Simulation summary

Q: What does DD-r²SCAN give for P on O's site in α-quartz SiO2 (P3221) (in its lowest form at each charge) (remark: not checked against measurements)?
A: The ΔV_rel (q = -1, EF = EV) is 31.2 Å^3, the relaxation volume ΔV_rel of the -1 charge state, Fermi energy at the conduction band edge is 10.5 Å^3, the strain derivative of the defect formation energy, dE_f/dε, for biaxial tension in the (001) plane, q = -1, EF at the VBM is -141 meV/%, the strain sensitivity of the defect formation energy under [100] uniaxial tensile stress, signed minimum over orientations (q = -1, Fermi level at VBM) is -87 meV/% and the formation energy change per unit tensile strain under [100] uniaxial stress, highest value over orientations, q = -1, EF at the valence band maximum is -46 meV/%.

Q: What does ωB97M-V/SMD//B3LYP-D4 with no outer waters give for [Hg(C3H4N2)(OH)(H2O)]+ in water (T-shaped, singlet, ligand bound by 1 ring N, protonated at ring N; ligand, in any protonation state: imidazole)?
A: The Hg–N(ring) Wiberg bond index is 0.39 and the mercury–hydroxo Wiberg bond order (WBO) is 0.47.

Task: estimate the ωB97M-V with measured sublimation enthalpies and rev-vdW-DF2's formation energy of the solid result for the reaction Pt(PF3)4(g) + 1/3 Si3H8(g) → PtSi(s) + 4 PF3(g) + 4/3 H2(g) (remark: this method missed its lab check).
Answer: reaction enthalpy at 298 K -0.17 eV

Task: estimate the CCSD(T)//ωB97X-D3(BJ) result for the gas-phase dissociative electron attachment e⁻ + SiEtCl2 → SiCl2 + C2H5⁻ (remark: not checked against measurements).
Answer: 0 K thermochemical threshold energy 2.10 eV

Task: estimate the optB88-vdW//rev-vdW-DF2 result for the surface reaction CH2C(C)O_ads → CHC(C)O_ads + H_ads on single-crystal Mo(111) (remark: the same calculation in rev-vdW-DF2 missed its lab check).
Answer: forward activation barrier from the adsorbed reactant 1.07 eV

Q: What does PBEsol with spin-orbit coupling give for a single SnTe sheet adopting the SnS crystal structure (relaxed from a polar start) (remark: not checked against measurements; it has no polar well)?
A: The VBM energy at 0.80 of the way from Γ to Y, with the vacuum level above the slab set to zero is -3.949 eV and the conduction band minimum relative to the vacuum above (at 0.80 of the way from Γ to X) is -3.521 eV.

Q: What does DFT-HSE06 give for interstitial F in YAl3N4 (Cm) (an ordered alloy, with the pure elements as reservoirs) (remark: a lower state may be missing; the guest may have taken a host atom's site; not checked against measurements)?
A: The E_f(q = +2, EF = E_VBM) is -4.97 eV and the E_f(q = +1, EF = E_VBM) is -4.00 eV.

Q: What does r²SCAN+rVV10 give for Si2H6 on the rutile SnO2 (110) surface, bare (coverage 0.78 per nm², intact) (remark: at best metastable, as a reacted form is lower in r2SCAN+rVV10)?
A: The minimum H-Sn distance between adsorbate H and surface Sn is 2.15 Å, the largest change in Si-H bond length on adsorption is 0.029 Å and the largest-magnitude change in Si-Si bond length on adsorption (signed) is 0.004 Å.

Q: What does DFT-PBEsol give for the [-12-10] step on the (10-10) surface of hexagonal elemental ruthenium (P63/mmc) (unreconstructed, terrace ending in a close pair of planes, one layer high, from the vicinal (20-21) surface with terraces 8.5 Å wide, second lowest-energy edge termination in PBEsol, whose least coordinated atom is Ru with 6 neighbours)?
A: The drop in ledge energy per repeat length on geometry optimization is 281 meV, the broken-bond count per step-edge repeat length (terrace contribution subtracted, neighbour cut-off 3.15 Å) is 3, the repeat distance along the step is 2.69 Å and the step height is 2.33 Å.

Q: What does optB88-vdW//rev-vdW-DF2 give for the reaction NH2CH2CH2N* → NHCH2CH2N* + H* on Al/Ni-terminated NiAl(110) (remark: the same calculation in rev-vdW-DF2 missed its lab check)?
A: The forward activation barrier from the adsorbed reactant is 1.07 eV.

Q: What does CCSD(T)//ωB97X-D3(BJ) give for gaseous Bi(SiH3)2 (name: bis(silyl)bismuth) (remark: not checked against measurements)?
A: The IE_v is 7.68 eV, the adiabatic IE is 7.44 eV, the VEA is 1.79 eV, the adiabatic electron affinity (EA_a) is 1.93 eV and the anion vertical electron detachment energy (VEDE) is 2.08 eV.

Q: What does TASK on r²SCAN geometries give for GaAs (space group F-43m) doped with Ge to 1.4×10²¹ cm⁻³ (6.25% substitution of Ga) (periodic array of neutral dopants, at the undoped r2SCAN lattice, no spin-orbit coupling) (remark: not checked against measurements)?
A: The Fermi energy referenced to the CBM (RBA, dopant-free host, same electron density) is 0.816 eV and the N(EF) of the undoped host with rigid bands filled to the same electron concentration is 6.2e+21 per eV per cm³.

Q: What does RPBE//rev-vdW-DF2 give for the elementary step *Al(CH3)3 + *RhCl(CO)2 → *Al(CH3)3Cl + *Rh(CO)2 on the Rh(211) surface (remark: this method puts whole depositions too far uphill; a pose with a barely broken bond is lower)?
A: The surface reaction energy ΔE, each adsorbate in its own cell is 0.17 eV.

Task: estimate the r²SCAN+rVV10 result for the reaction SbH3(g) → SbH2* + H* (dissociative adsorption) at facing atoms of two dimer rows (bare Si and bare Si) on bare (001) face of silicon in its (2×1) phase (2.36 nm² cell) (remark: a state with two lone dangling bonds may have a lower, spin-polarized form).
Answer: change in the cell's outward dipole (with the products adsorbed, from the surface before the step) 0.17 e Å

Task: estimate the B2GP-PLYP-D3(BJ)//ωB97X-D3(BJ) result for the gas-phase ion-pair process e⁻ + TiF2(NH2) → TiF2⁺ + NH2⁻ + e⁻ (remark: not checked against measurements).
Answer: 0 K thermochemical threshold energy 11.32 eV

Task: estimate the rev-vdW-DF2 result for SiHF3(a) → SiHF2(a) + F(a) on the Si-terminated (111) face of TiSi2, Strukturbericht C54 (remark: not checked against measurements; a pose with a barely broken bond is lower).
Answer: surface reaction energy ΔE, each adsorbate in its own cell 0.08 eV

Task: estimate the ωB97X-D3(BJ) result for gaseous ScF2⁻ (singlet, anion of: scandium difluoride).
Answer: Hirshfeld charge on Sc -0.23 e and q_Hirshfeld per F atom -0.39 e

Q: What does RPBE//rev-vdW-DF2 give for MoF5(ads) on the mixed Mo–Si termination of tetragonal MoSi2(110) (remark: the same calculation in rev-vdW-DF2 missed its lab check on binding energies)?
A: The harmonic Gibbs free energy of adsorption at 10 Pa and 200 °C is -0.65 eV, the harmonic Gibbs free energy of adsorption at 10 Pa and 300 °C is -0.35 eV and the harmonic Gibbs free energy of adsorption at 10 Pa and 400 °C is -0.06 eV.

Q: What does r²SCAN-D4//ωB97X-D3(BJ) give for gaseous N2F2 (name: difluorodiazene) (remark: this method's mean absolute error is over its lab check's limit)?
A: The IE_v is 13.54 eV.

Task: estimate the DFT-r2SCAN result for tetragonal B2CLaRh2 (I4/mmm) (r2SCAN structure).
Answer: ballistic conductance per unit area across the (001) plane 0.428 ×10¹⁵ S/m², ballistic conductance per unit area across the (100) plane 0.575 ×10¹⁵ S/m², ballistic conductance per unit area across the (110) plane 0.556 ×10¹⁵ S/m², ballistic conductance per unit area across the (101) plane 0.553 ×10¹⁵ S/m² and ballistic conductance per unit area across the (111) plane 0.549 ×10¹⁵ S/m²

Q: What does LAK on r²SCAN geometries give for a Ga atom (bonded to 4 O at 1.80 to 1.91 Å) in amorphous InGaZnO4 (defect-free, quenched sample 8) (remark: such values missed their lab check; a learned potential made the glass; the sign means little, as η is near 1)?
A: The nuclear quadrupole coupling constant C_Q of ⁷¹Ga is -16.3 MHz.

Q: What does DFT-r2SCAN give for the O_Ge defect in germanium (net spin 1 μB at charge -1 and 0 μB at charge -2) (remark: it has rearranged away from the named sites)?
A: The ΔQ in the one-dimensional configuration coordinate diagram (-1/-2) is 2.65 amu^½ Å and the max. atomic displacement, -1/-2 is 0.22 Å.

Task: estimate the DFT-r2SCAN result for Sc- and Ta-codoped o-HfO2 (Pca2₁), Sc at 3.12% and Ta at 3.12% of the cation sublattice (stress-free, one quasi-random Hf30ScTaO64 cell, single domain, axis 1 the long one and 3 along the polarization as counted from fluorite) (remark: not checked against measurements).
Answer: second-order elastic constant C44 96 GPa, second-order elastic constant C55 92 GPa and second-order elastic constant C66 136 GPa

Q: What does r²SCAN+rVV10 give for a single Cu adatom on Ta(110) with Ni in a quarter of its top layer (remark: not checked against measurements; the program warned about an electronic state; the slab's magnetism may be an artefact; the added element's arrangement is assumed)?
A: The minimum activation energy for surface diffusion by hopping is 0.613 eV and the exchange-mechanism migration barrier of the adatom at the surface is 0.700 eV.

Q: What does ωB97M-V without VV10//ωB97X-D3(BJ) give for gaseous Ti(tBu)Cl3 (name: (tert-butyl)trichlorotitanium) (remark: not checked against measurements)?
A: The α_iso (static, electronic) is 19.5 Å^3.

Q: What does DFT-r2SCAN give for an In atom (bonded to 5 O; 3.76 Å from the defect) at an O vacancy holding two H (charge 0; as two H on metals; the missing O was bonded to 3 In; nearest metals In at 2.0 Å, In at 2.2 Å, In at 2.5 Å, Zn at 2.6 Å and In at 3.6 Å) in amorphous oxide with a metal composition of In:Ga:Zn = 3:1:1 (remark: not checked against measurements; a learned potential made the glass; with the core hole its sign may differ)?
A: The initial-state In 1s core-level shift (CLS) from the mean In binding energy in the defect-free film is 0.21 eV and the change in the atom's initial-state In 1s binding energy on introducing the defect is -0.04 eV.

Task: estimate the DFT-HSE06 result for Zr3Pd4 (R-3) (r2SCAN structure).
Answer: average Fermi velocity 3.74 ×10⁵ m/s

Q: What does DFT-r2SCAN give for a Si dangling bond (backed by three Si, a model of the Pb1 centre) near the interface of SiO2 on Si(001) (model 2) (1.1 Å into the Si from interface 2, total charge 0, reaction: Si-H → H in one of that atom's back bonds) (remark: one path at one site in one model; the bonds that change differ from those named; an end point may not be fully relaxed; more than one step, with one saddle converged; the path dips below its end; the same calculation in HSE06 missed its lab check)?
A: The ETS − EFS is 0.41 eV.

Task: estimate the PBEsol on r²SCAN+rVV10 geometries result for a shorted thin-film capacitor of wurtzite-structured Ga0.67Sc0.33N(0001) with Ti-terminated TiN(111) as top and bottom electrodes (8 cation planes thick, ordered alloy with zigzag chains of the rarer cation, rock-salt TiN strained to fit the film, single domain) (remark: the same calculation in r2SCAN+rVV10 missed its lab check; an interface reacted; includes any change in the interface's bonding).
Answer: Φn(P away from electrode) − Φn(P toward electrode) 0.68 eV

Q: What does LAK on r²SCAN geometries give for an In atom (bonded to 6 O at 2.13 to 2.64 Å) in In-Ga-O in the amorphous phase (In:Ga at. ratio 1:5) (defect-free, quenched sample 2) (remark: such values missed their lab check, which had only other elements; a learned potential made the glass)?
A: The ¹¹⁵In quadrupole coupling C_Q (eQV_zz/h) is 286 MHz.

Task: estimate the rev-vdW-DF2 result for the W(CH3)5* fragmentation step giving W(CH3)4* + CH3* on an W(110) slab (remark: this method puts whole depositions too far uphill).
Answer: surface reaction energy ΔE, each adsorbate in its own cell -0.69 eV

Task: estimate the DFT-r2SCAN result for an added chlorine atom in amorphous Ta4N5 (in one cell, at the most stable site, with nearby atoms Ta 2.52, Ta 2.54, N 2.65, N 2.65, N 2.73, Ta 2.73, Ta 2.96, Ta 3.17, Ta 3.20 Å away) (remark: a most stable site has a host atom moved to another place, and a lower one may have been missed; a learned potential made the glass).
Answer: Cl Bader charge -0.71 e, estimated partial volume per Cl atom 6.7 Å^3 and largest single-atom displacement in the host matrix (species: Ta) 1.85 Å